Relaxed structures from a DFT study of the reaction InCH3(g) → InCH3* (adsorption of a growth species) on clean AlAs(110)

They can include metastable forms, forms that only their symmetry keeps from distorting, and reference structures, such as a clean host or a free molecule. Many lattices were held, and may come from another functional. Learned potentials proposed many of the starting structures, and made any amorphous part.

A slab (30 Al, 30 As, 1 C, 15 H and 1 In atoms), relaxed in r2SCAN+rVV10 with the first 24 atoms held:
77
Lattice="12.0183 0 0 0 11.331 0 0 0 27.5" pbc="T T F"
H 0 0.912 6
H 4.006 0.912 6
H 8.012 0.912 6
H 2.003 3.366 6.041
H 6.009 3.366 6.041
H 10.015 3.366 6.041
H 0 6.578 6
H 4.006 6.578 6
H 8.012 6.578 6
H 2.003 9.031 6.041
H 6.009 9.031 6.041
H 10.015 9.031 6.041
Al 0 0 7.29
Al 4.006 0 7.29
Al 8.012 0 7.29
As 2.003 4.249 7.29
As 6.009 4.249 7.29
As 10.015 4.249 7.29
Al 0 5.665 7.29
Al 4.006 5.665 7.29
Al 8.012 5.665 7.29
As 2.003 9.915 7.29
As 6.009 9.915 7.29
As 10.015 9.915 7.29
As 4.006 1.339 9.305
As 8.016 1.342 9.322
As 12.014 1.342 9.322
Al 2.004 2.753 9.256
Al 6.008 2.753 9.256
Al 10.015 2.762 9.268
As 4.006 7.021 9.306
As 8.018 7.009 9.318
As 12.013 7.009 9.318
Al 1.995 8.424 9.266
Al 6.018 8.425 9.266
Al 10.015 8.428 9.268
As 2.001 4.175 11.272
As 6.009 4.174 11.272
As 10.015 4.164 11.303
Al 4.005 5.605 11.278
Al 8.012 5.595 11.3
Al 12.017 5.596 11.3
As 1.99 9.807 11.296
As 6.02 9.807 11.297
As 10.013 9.794 11.318
Al 4.005 11.213 11.254
Al 8.016 11.239 11.294
Al 12.012 11.237 11.293
As 4.003 1.305 13.203
As 0.003 1.35 13.296
As 8.007 1.351 13.296
Al 2.037 2.735 13.28
Al 5.971 2.733 13.278
As 0.029 7.008 13.331
As 7.98 7.008 13.331
As 4.004 7.079 13.268
Al 10.014 2.757 13.351
Al 10.014 8.416 13.407
Al 2.007 8.515 13.427
Al 6.002 8.514 13.427
Al 4.003 5.231 14.776
Al 8.033 5.14 14.861
Al 11.994 5.14 14.862
Al 0.014 10.829 14.865
Al 7.994 10.829 14.864
Al 4.004 11.232 15.219
As 2.052 3.983 15.438
As 5.956 3.982 15.434
As 10.014 3.942 15.53
As 2.035 9.749 15.532
As 5.973 9.748 15.531
As 10.014 9.676 15.508
In 4.013 2.051 16.896
H 4.014 4.268 18.519
C 4.017 3.199 18.736
H 3.13 2.949 19.322
H 4.91 2.953 19.315

A slab (30 Al, 30 As, 1 C, 15 H and 1 In atoms), relaxed in r2SCAN+rVV10 with the first 24 atoms held:
77
Lattice="12.0183 0 0 0 11.331 0 0 0 27.5" pbc="T T F"
H 0 0.912 6
H 4.006 0.912 6
H 8.012 0.912 6
H 2.003 3.366 6.041
H 6.009 3.366 6.041
H 10.015 3.366 6.041
H 0 6.578 6
H 4.006 6.578 6
H 8.012 6.578 6
H 2.003 9.031 6.041
H 6.009 9.031 6.041
H 10.015 9.031 6.041
Al 0 0 7.29
Al 4.006 0 7.29
Al 8.012 0 7.29
As 2.003 4.249 7.29
As 6.009 4.249 7.29
As 10.015 4.249 7.29
Al 0 5.665 7.29
Al 4.006 5.665 7.29
Al 8.012 5.665 7.29
As 2.003 9.915 7.29
As 6.009 9.915 7.29
As 10.015 9.915 7.29
As 8.017 1.344 9.318
As 12.013 1.345 9.318
As 4.006 1.356 9.307
Al 1.995 2.759 9.266
Al 6.017 2.76 9.266
Al 10.015 2.763 9.268
As 4.006 7.005 9.306
As 8.016 7.007 9.322
As 12.014 7.007 9.322
Al 2.004 8.418 9.256
Al 6.007 8.418 9.256
Al 10.015 8.428 9.268
As 1.99 4.142 11.297
As 6.019 4.142 11.297
As 10.014 4.128 11.319
Al 4.004 5.548 11.255
Al 8.016 5.572 11.294
Al 12.012 5.572 11.294
As 2 9.841 11.271
As 6.008 9.841 11.271
As 10.014 9.83 11.303
Al 4.004 11.271 11.279
Al 8.011 11.262 11.3
Al 12.016 11.262 11.3
As 4.003 6.971 13.204
As 0.028 1.343 13.332
As 7.98 1.342 13.332
As 4.004 1.414 13.268
As 0.002 7.016 13.295
As 8.006 7.016 13.296
Al 2.036 8.401 13.277
Al 5.971 8.399 13.276
Al 6.002 2.849 13.428
Al 10.014 2.751 13.408
Al 2.006 2.85 13.428
Al 10.013 8.423 13.351
Al 4.003 10.898 14.778
Al 0.014 5.165 14.865
Al 7.994 5.164 14.865
Al 8.035 10.805 14.861
Al 11.994 10.805 14.864
Al 4.004 5.569 15.222
As 2.052 9.649 15.435
As 5.957 9.648 15.432
As 10.014 4.011 15.51
As 2.035 4.085 15.534
As 5.973 4.084 15.532
As 10.014 9.606 15.531
In 4.008 7.729 16.888
H 4.137 9.962 18.481
C 4.005 8.904 18.71
H 3.058 8.766 19.235
H 4.823 8.572 19.354
